Simulation summary

According to PBEsol, PdPt3S8 [C2/m] (remark: doubtful: the cell and its end members may not have kept one structure) has an energy of mixing from PtS2 and PdS2 in the Pnnm structure of 37.1 meV/atom.